DFT results

crystal & symmetry & theory & formation energy per atom [eV per atom] \\
\hline
rhombohedral TlInAt$_{2}$ & R$\bar{3}$m & r2SCAN+rVV10 & -0.5 \\
Ru2WGa & Fm-3m & r2SCAN & -0.2 \\
tetragonal Sc$_{2}$AlGe$_{2}$ (scandium aluminum germanide) & P4/mbm & r2SCAN & -0.7 \\
cubic ZrCu$_{2}$Zn$_{20}$ intermetallic & Fd$\bar{3}$m & r2SCAN & -0.1 \\
Ce2Cu2Cd & C2/m & r2SCAN & -0.2 \\
tetragonal Mg$_{4}$IrGa intermetallic & I4/mcm & r2SCAN & -0.3 \\
monoclinic Li$_{3}$NdTm$_{2}$Se$_{6}$ (lithium neodymium thulium selenide) & C2/m & r2SCAN & -1.9 \\
orthorhombic Ca$_{2}$Ru$_{2}$Al intermetallic & Immm & r2SCAN & -0.2 \\
monoclinic CaPdSn$_{2}$ intermetallic & P2$_{1}$/m & r2SCAN & -0.6 \\
cubic Ti$_{3}$Ga intermetallic & Pm$\bar{3}$n & r2SCAN & -0.3 \\
monoclinic Na$_{2}$ThNpN$_{4}$ (sodium thorium neptunium nitride) & P2/m & r2SCAN & -1.1 \\
tetragonal RbBa$_{2}$Bi$_{2}$O$_{7}$ (rubidium barium bismuth oxide) & I4mm & r2SCAN & -1.9 \\
cubic MgRuRhGe (magnesium ruthenium rhodium germanide) & F$\bar{4}$3m & r2SCAN & -0.5 \\
orthorhombic Sc$_{3}$Zr$_{13}$ intermetallic & Amm2 & r2SCAN & 0.1 \\
Ba3Sb2O & Cmcm & r2SCAN+rVV10 & -1.7 \\
MgNiSi2 & P21/m & r2SCAN & -0.3 \\
orthorhombic Sr$_{4}$Al$_{3}$Ge (strontium aluminum germanide) & Pmm2 & r2SCAN & -0.4 \\
trigonal YBiTeO$_{6}$ & P$\bar{3}$1c & r2SCAN & -1.9 \\
rhombohedral Sc$_{7}$CBr$_{12}$ & R3 & r2SCAN+rVV10 & -1.8 \\
rhombohedral Bi$_{2}$ZnZrO$_{6}$ (bismuth zinc zirconium oxide) & R3 & r2SCAN & -2.0 \\
monoclinic CaGe$_{2}$Br$_{6}$ & C2/m & r2SCAN+rVV10 & -1.1 \\
Ti4AlC2Se & P-6m2 & r2SCAN & -1.0 \\
rhombohedral YZr$_{2}$Co$_{9}$ intermetallic & R3m & r2SCAN & -0.1 \\
monoclinic C$_{8}$H$_{12}$CuN$_{6}$O$_{8}$ & P2$_{1}$/c & r2SCAN+rVV10 & -0.3 \\